Computed values

gas-phase ion-pair formation e⁻ + ZrCl3(NMe2) → ZrCl3⁻ + NMe2⁺ (rearranged) + e⁻
functional: r²SCAN-D4//ωB97X-D3(BJ)
remark: not checked against measurements; a ground state's spin is unsure
thermodynamic threshold (T = 0 K): 8.40 eV